V4P3S (P6_3/mmc) | r²SCAN | cell volume per atom 14.2 Å³/atom
(100)-oriented CuMnS2 surface (I-42d) | r²SCAN | surface energy per unit area 0.71 J m⁻²
pure-silica chabazite (SiO2), (11-20) face | r²SCAN+rVV10 | surface energy per unit area 0.97 J m⁻² [experiment: SiO2 (quartz, P3121): surface energy = 0.76 J/m² (single crystal, (11-20) face, 298 K, double cantilever cleavage)]
Mn2GeSi4O12 (C2) | r²SCAN+U+rVV10 | shear modulus 65 GPa | E-modulus 165 GPa
LaP2O2N3 (P2_1/c) | r²SCAN | bulk modulus B 143 GPa
CaIrZn3 (P4/nmm) | r²SCAN | magnetic moment per atom 0.00 μB/atom
FeNiPt (Imm2), face: (1 1 0) | RPBE (remark: on (110)) | potential of zero charge (RPBE) 0.12 V | double-layer capacitance (RPBE) 17.5 μF/cm²
TaNi13Pd2Al4 (P4_2/m) | r²SCAN | enthalpy of formation -0.41 eV per atom
(021)-oriented Hf2Ni3Si4 surface (Cmce), nonmagnetic calculation | r²SCAN | surface energy per unit area 2.02 J m⁻²
Cu23O12 (P-3m1) | HSE06 | enthalpy of formation -0.47 eV per atom
CdBeS2 (Pca2_1) | r²SCAN+rVV10 | shear modulus 35 GPa | E-modulus 90 GPa
Rb2Cu3O4 (C2/m) | r²SCAN+U+rVV10 | bulk modulus B 56 GPa
Lu15Bi16RhO48 (R3) | r²SCANh | enthalpy of formation -2.42 eV per atom
MnFe3GeTe2 (P6_3/mmc) | r²SCAN (remark: the magnetic order is undecided) | magnetic moment per atom 0.46 μB/atom
ScAl7O12 (R3c), (10-11) surface | r²SCAN | surface energy per unit area 1.74 J m⁻²
NaSr3Be3(BO3)3F4 (R3m) | r²SCAN | bulk modulus B 83 GPa
In4GeTe3S (Pa-3) | r²SCAN+rVV10 | area-averaged γ of the equilibrium crystal shape (ECS) 0.59 J m⁻² | fraction of the Wulff shape covered by the predominant {hkl} family 30 % | flatness of the minimum-surface-energy crystal shape 1 | elongation of the crystal's equilibrium form 1 | particle sphericity from the Wulff construction 0.96 | nanoparticle formation energy (size 5 nm) -0.292 eV per atom
Mg2VO4 (P4122) | r²SCAN | bulk modulus B 160 GPa
LiRhAl2 (Fm-3m) | r²SCAN+rVV10 | shear modulus 67 GPa | E-modulus 172 GPa
NaBiSe2 (Fd-3m) | G0W0 with spin-orbit coupling | theoretical band gap E_g 1.62 eV
Ti4W6O25 (Cmcm) | r²SCAN+U | magnetic moment per atom 0.00 μB/atom
InGaS3 (Cmc2_1) | r²SCAN+rVV10 | mass per unit volume 4.18 g/cm³ | energy above the convex hull of competing phases -9 meV atom⁻¹ | atomisation energy per atom 3.78 eV per atom
Nb10Ge7 (P-31m), (10-11) surface | r²SCAN | surface energy per unit area 1.90 J m⁻²
Ni3Ge2Si (Pmmn) | r²SCAN | shear modulus 56 GPa | E-modulus 150 GPa